DFT results

With r²SCAN+rVV10, we obtain for Bi₄GeSe₇ (P-3m1, No. 164) a ΔHf of -0.39 eV/atom. Calculations on Zn₂SrNa₂O₄ (C2/m, No. 12) with DFT-r2SCAN yield a ΔHf of -1.85 eV/atom. With DFT-r2SCAN, we obtain for MnCoB2 (P21/m) a ΔHf of -0.31 eV/atom. Calculations on PaNaCsS₃ (P2₁/m, No. 11) with r²SCAN+rVV10 yield a ΔHf of -1.68 eV/atom. Calculations on NpLa₃O₆Cl₃ (P6₃/m, No. 176) with DFT-r2SCAN yield a ΔHf of -3.36 eV/atom. With DFT-r2SCAN, we obtain for Ti₄Pb₃BaO₁₂ (Pmm2, No. 25) a ΔHf of -2.76 eV/atom. Calculations on Au₂MgLu (Fm-3m, No. 225) with DFT-r2SCAN yield a ΔHf of -0.80 eV/atom. Calculations on MgAcLiSe₃ (P2₁/m, No. 11) with DFT-r2SCAN yield a ΔHf of -1.79 eV/atom. With DFT-r2SCAN, we obtain for ZnLa₂O₂ (I4/mmm, No. 139) a ΔHf of -2.49 eV/atom. Calculations on AlZn₂Y₂ (Cmmm, No. 65) with DFT-r2SCAN yield a ΔHf of -0.43 eV/atom. With DFT-r2SCAN, we obtain for Mo₆WV (Cmmm, No. 65) a ΔHf of -0.06 eV/atom. Calculations on Au₃Pd₂Y (Imm2, No. 44) with DFT-r2SCAN yield a ΔHf of -0.63 eV/atom. With r²SCAN+U, we obtain for Np₂O₉P₂ (Cmce, No. 64) a ΔHf of -3.08 eV/atom. With DFT-r2SCAN, we obtain for Sn₂Nb₃TiB₂ (P3m1, No. 156) a ΔHf of -0.51 eV/atom. Calculations on ScNi4Al8 (I4/mmm) with DFT-r2SCAN yield a ΔHf of -0.61 eV/atom. Calculations on U₃Pb₂Se₈ (C2/m, No. 12) with r²SCAN+rVV10 yield a ΔHf of -1.17 eV/atom. Calculations on Zn₂YCa (Fm-3m, No. 225) with DFT-r2SCAN yield a ΔHf of -0.31 eV/atom. Calculations on UCa₂O₅ (P2₁/c, No. 14) with DFT-r2SCAN yield a ΔHf of -3.42 eV/atom. Calculations on AgInSn3 (C2/m) with DFT-r2SCAN yield a ΔHf of 0.14 eV/atom. With r²SCAN+rVV10, we obtain for InMgKI₄ (P2₁/m, No. 11) a ΔHf of -1.11 eV/atom. Calculations on Ga₅Rh₃Ca₂ (Ibam, No. 72) with DFT-r2SCAN yield a ΔHf of -0.72 eV/atom. Calculations on PrNaCs₂F₆ (Fm-3m, No. 225) with DFT-r2SCAN yield a ΔHf of -3.50 eV/atom. With DFT-r2SCAN, we obtain for FeIr2Pt (P2/m) a ΔHf of -0.13 eV/atom. With DFT-r2SCAN, we obtain for Ba2LuRhO6 (Fm-3m) a ΔHf of -2.58 eV/atom. Calculations on C₁₈H₁₄N₂O₂ (P-1, No. 2) with r²SCAN+rVV10 yield a ΔHf of -0.03 eV/atom. Calculations on Tl₃PaPo₄ (Cmmm, No. 65) with r²SCAN+rVV10 yield a ΔHf of -0.41 eV/atom. With DFT-r2SCAN, we obtain for ZnCuPt₂La (I-4m2, No. 119) a ΔHf of -0.77 eV/atom. With r²SCAN+rVV10, we obtain for CoOs(NH3)6(SCN)6 (P-1) a ΔHf of -0.15 eV/atom. With r²SCAN+U, we obtain for CrCuBaF₇ (Cc, No. 9) a ΔHf of -3.07 eV/atom. With DFT-r2SCAN, we obtain for LaY (R-3m) a ΔHf of 0.03 eV/atom. With DFT-r2SCAN, we obtain for NpMn₂Li₃S₆ (C2/m, No. 12) a ΔHf of -1.42 eV/atom. With DFT-r2SCAN, we obtain for Cm₃P₂S (Immm, No. 71) a ΔHf of -1.89 eV/atom.